Computed values

the reaction Si2H6* → SiH3SiH2* + H* on Mo(110) precovered with 1.7 (CH3)3CN per nm², 1.75 nm² cell / rev-vdW-DF2 (remark: this method missed its lab check on clean surfaces' barriers; an adsorbed state may be short-lived; only a state on top of the layer, and a chemisorbed one may have been missed; it may split as it lands; the saddle is mainly another motion than the bond's breaking) / activation energy (Ea) relative to the adsorbed reactant state 0.04 eV
CH₃CH₂CH₂CH₂* → CH₃CH₂CH₂CH* + H* on Ir(211) / rev-vdW-DF2 (remark: not checked against measurements) / reaction energy relative to isolated adsorbed species, without coadsorbate interactions -0.55 eV
polar orthorhombic (Pca2_1) ZrO₂, Ce on 12.5% of cation sites, dopants filling adjacent cation planes in turn, planes normal to the polar phase's c axis, relaxed lattice, Zr₂₈Ce₄O₆₄ simulation cell / HSE06 / mean static dielectric constant at fixed strain 28.2 / static dielectric tensor component ε11 at fixed strain, with 1 along the long axis a 22.9 / static dielectric tensor component ε22 at constant strain 29.0 / static dielectric tensor component ε33 at fixed strain, with 3 along the polar axis c 32.7
an interstitial O2 molecule in amorphous In-Zn oxide (In:Zn = 2:1), at a site beside a void where it rests at charge 0 as a triplet O2 molecule, with O bonded to Zn at 2.18 Å, In at 2.62 Å, and O bonded to In at 2.59 Å / HSE06 (relaxed in HSE06) (remark: a learned potential made the glass; not checked against measurements, and a related check on crystals missed; one site in one model; includes a lasting rearrangement of the glass) / correlation energy U 0.95 eV
amorphous In-Zn oxide (In:Zn = 1:3), Zn atom (bonded to 4 O; to 5 O without the defect; 2.33 Å from the defect) at interstitial H (charge -1; as a hydroxyl; nearest metals Zn at 2.2 Å, Zn at 2.3 Å, Zn at 2.4 Å, Zn at 2.6 Å and In at 2.8 Å) / r2SCAN (remark: not checked against measurements; a learned potential made the glass; it may ionize in a larger cell; metals trap two of the electrons, and in HSE06 such forms are almost never as stable as charge +1; without the cell's charged background, about 0.2 eV higher per unit of positive charge; with the core hole its sign may differ) / Zn 1s binding energy shift without final-state effects, relative to the Zn average in the defect-free film 0.17 eV / Zn 1s binding energy shift without final-state effects, relative to the same atom in the absence of the defect 0.34 eV
gas-phase reaction Sn(NMe2)4 + H2O → Sn(NMe2)3(OH) + HNMe2 / CCSD(T)//PBE0-D3(BJ) (remark: not checked against measurements; the reactants first form a complex; the barrier from the reactants' complex may be much higher) / ΔH^‡ at 298 K for one step, referenced to isolated reactants 0.7 kJ/mol
the gas-phase reaction Sb(SiMe3)Cl2 → SbCl2 + SiMe3 / ωB97M(2)//PBE0-D3(BJ) / bond dissociation enthalpy (BDE) at 298 K 253.0 kJ/mol
COS/m-HfO₂(1̄11) (clean surface), adsorbed as the whole molecule, 0.76 per square nanometre / r²SCAN+rVV10 / Q_Bader(adsorbate), net -0.14 e / vacuum-level change caused by the adsorbate 0.39 eV